DFT results

We ran r2SCAN+D3(BJ) on the (010) surface of HfTaNbC3 [Imm2] (9.0 Å film) and found that its surface energy γ is 2.0 J m⁻².